Computed values

[DFT-HSE06] rutile tin dioxide (P4_2/mnm), C at the O position, charge -1, spin 1/2, about C2v symmetry, nucleus: Sn with 6 O at 2.03 to 2.07 Å, 4.85 Å from the atom with the most spin, mean of 4 alike (remark: rough, as it's sensitive to the k-mesh; the isotropic part lacks core polarization): isotropic ¹¹⁹Sn hyperfine coupling a = -24.1 MHz, axial ¹¹⁹Sn hyperfine coupling b (A∥ = a + 2b) = -1.57 MHz